## the gas-phase ion-pair formation e⁻ + NiCl2(OMe2) → NiCl2⁻ + Me2O⁺ + e⁻
PBE0-D3(BJ)//ωB97X-D3(BJ) results
remark: not checked against measurements
thermochemical onset at 0 K: 7.61 eV

## gas-phase DEA channel B(CF3)2 + e⁻ → B(CF3)⁻ + CF3
r²SCAN-D4//ωB97X-D3(BJ) results
remark: not checked against measurements
thermochemical onset at 0 K: 2.16 eV

## the gas-phase dissociative ionization e⁻ + GaBr3(thf) → GaBr2(thf) + Br⁺ + 2 e⁻, thf: tetrahydrofuran
PBE0-D3(BJ)//ωB97X-D3(BJ) results
remark: not checked against measurements
thermochemical onset at 0 K: 15.53 eV

## loss of F⁻ from PbF2 on gas-phase electron attachment to leave neutral PbF
PBE0-D3(BJ)//ωB97X-D3(BJ) results
remark: not checked against measurements
thermochemical onset at 0 K: 1.11 eV

## gas-phase dissociative electron attachment e⁻ + Ni(MeCp)(allyl) → Ni(MeCp)⁻ + allyl
B2GP-PLYP-D3(BJ)//ωB97X-D3(BJ) results
remark: not checked against measurements; a ground state's spin is unsure
thermochemical onset at 0 K: 2.76 eV

## gas-phase dissociative ionization e⁻ + Sn(nBu)Cl3 → Sn(nBu)Cl2 + Cl⁺ + 2 e⁻
B2GP-PLYP-D3(BJ)//ωB97X-D3(BJ) results
remark: not checked against measurements
thermochemical onset at 0 K: 16.62 eV

## gas-phase ion-pair formation e⁻ + SiMe3(NH2) → SiMe3⁺ + NH2⁻ + e⁻
B2GP-PLYP-D3(BJ)//ωB97X-D3(BJ) results
remark: not checked against measurements
thermochemical onset at 0 K: 10.10 eV

## the gas-phase dissociative ionization e⁻ + SnMe3F → SnMe3 + F⁺ + 2 e⁻
r²SCAN-D4//ωB97X-D3(BJ) results
remark: not checked against measurements
thermochemical onset at 0 K: 22.81 eV

## gas-phase dissociative ionization e⁻ + Ir(Me-amd)(CO) → Ir(CO)⁺ + Me-amd + 2 e⁻, Me-amd: N,N'-dimethylacetamidinato
ωB97M-V//ωB97X-D3(BJ) results
remark: not checked against measurements
thermochemical onset at 0 K: 11.85 eV

## gas-phase dissociative ionization e⁻ + GeCl4(py) → GeCl4 + pyridine⁺ + 2 e⁻, py: pyridine
B2GP-PLYP-D3(BJ)//ωB97X-D3(BJ) results
remark: not checked against measurements
thermochemical onset at 0 K: 9.34 eV

## reaction WO2H2(g) + e⁻ → W(O)H2⁺(g) + O⁻(g) + e⁻
ωB97M-V//ωB97X-D3(BJ) results
remark: not checked against measurements
thermochemical onset at 0 K: 14.27 eV

## gas-phase dissociative electron attachment e⁻ + AlH2(NEtMe) → AlH2⁻ + NEtMe
PBE0-D3(BJ)//ωB97X-D3(BJ) results
remark: not checked against measurements
thermochemical onset at 0 K: 2.81 eV

## gas-phase dissociative ionization e⁻ + ZrEt4 → ZrEt3⁺ (rearranged) + C2H5 + 2 e⁻
r²SCAN-D4//ωB97X-D3(BJ) results
remark: not checked against measurements
thermochemical onset at 0 K: 7.60 eV

## gas-phase dissociative ionization e⁻ + ZnH(OtBu) → ZnH + OtBu⁺ (rearranged) + 2 e⁻
r²SCAN-D4//ωB97X-D3(BJ) results
remark: not checked against measurements
thermochemical onset at 0 K: 9.58 eV

## process CO(g) + e⁻ → C(g) + O⁺(g) + 2e⁻
r²SCAN-D4//ωB97X-D3(BJ) results
remark: not checked against measurements
thermochemical onset at 0 K: 24.61 eV

## gas-phase dissociative electron attachment e⁻ + SeH(OiPr) → Se(OiPr) + H⁻
CCSD(T)//ωB97X-D3(BJ) results
remark: not checked against measurements
thermochemical onset at 0 K: 2.22 eV